Calculated properties

formula & space group & system & theory & remark & result \\
\hline
nitrogen at the sigma-3 (110) CSL twist boundary of body-centred cubic W & - & one solute atom per 0.85 nm² & RPBE & the same calculation in r2SCAN missed its lab check & E$_{seg}$ at the most stable segregation site, relative to an interstitial site in bulk W (negative if bound) -1.56 eV \\
precursor complex in the gas-phase ligand metathesis of NiCl$_2$ with SiH(CH$_3$)$_3$ giving NiHCl and SiCl(CH$_3$)$_3$ & - & triplet & ωB97X-D3(BJ) & - & Si-Cl internuclear distance for the bond formed in going from reactants to products 3.71 Å; Mayer bond order of the Si–Cl bond formed in the reaction 0.00 \\
amorphous InGaZnO4 of low density (5.24 g/cm³) & - & O atom (bonded to 1 In, 1 Ga and 1 Zn; to 2 In, 1 Ga and 1 Zn without the defect; 2.91 Å from the defect) at interstitial H (charge +1; as a hydroxyl; nearest metals Ga at 2.4 Å, In at 2.6 Å, Zn at 2.7 Å, Ga at 2.9 Å and Zn at 3.4 Å) & r2SCAN & not checked against measurements; a learned potential made the glass; without the cell's charged background, about 0.2 eV higher per unit of positive charge; with the core hole its sign may differ & initial-state O 1s core-level binding energy shift relative to the O average in the defect-free film 0.31 eV; initial-state contribution to the O 1s binding energy shift, referenced to the same atom with no defect present 0.26 eV \\
FE PbZr$_{0.5}$Ti$_{0.5}$O$_3$ (tetragonal, P4mm, (001) orientation) between the Ni-terminated faces of two NiAl(001) electrodes shorted together & - & 17 cation planes thick, ending in (Zr,Ti)O2, ordered alloy, CsCl-type NiAl strained to fit the film, abrupt single-domain model, planes counted from the interface that the polarization points away from & r2SCAN+rVV10 & not checked against measurements & out-of-plane component of the cation–anion relative polar displacement for cation layer 13 0.31 Å; out-of-plane component of the cation–anion relative polar displacement for cation layer 14 0.41 Å; out-of-plane component of the cation–anion relative polar displacement for cation layer 15 0.31 Å; out-of-plane component of the cation–anion relative polar displacement for cation layer 16 0.39 Å; out-of-plane component of the cation–anion relative polar displacement for cation layer 17 0.26 Å \\
O replacing a dangling-bond N atom whose back-bonds go to two Ga and one Al, near an interface of Si$_3$N$_4$ on polar Al$_{0.25}$Ga$_{0.75}$N & - & 1.0 Å into the Al0.25Ga0.75N from interface 2, the N face, (000-1), of Al0.25Ga0.75N against Si3N4 & HISS & one site in one model; the defect moves or rebonds away from this site; not checked against measurements & passivation reaction energy (negative if exothermic) exchanging atoms with O$_2$ molecules and N$_2$ molecules at a Fermi level at mid-gap of Al$_{0.25}$Ga$_{0.75}$N -3.85 eV \\
gaseous BH2(NEt2) & - & name: (diethylamino)borane & binary-encounter-Bethe (BEB) theory on G0W0 levels//ωB97X-D3(BJ) & not checked against measurements & electron ionization (EI) cross-section peak energy 74 eV \\
rearranged form of fluorinated α-Al2O3(1-102), with terminal F and bridging F, after adsorbing 1.6 HF per nm² & - & removal of one surface atom as AlF3(g), 1.22 nm² cell & r2SCAN+rVV10 & not checked against measurements; a rebuilt layer, which a real surface needn't reach; an upper bound & lowest-energy removal cost among the sites examined, any ligands taken off the surface 3.15 eV \\
bixbyite indium sesquioxide & Ia$\bar{3}$, cubic & cobalt incorporated on the indium sublattice (CoIn), charge -1, spin 3/2, on the In site with 6 O at a mean 2.19 Å, about C2 symmetry, nucleus: In with 6 O at 2.11 to 2.25 Å, 3.83 Å from the atom with the most spin, mean of 2 alike & HSE06 & rough, as it's sensitive to the k-mesh; the isotropic part lacks core polarization & Fermi contact hyperfine parameter a of ¹¹⁵In 7.86 MHz; ¹¹⁵In anisotropic HF coupling A$_{aniso}$ (A∥ = A$_{iso}$ + 2A_aniso) 0.50 MHz \\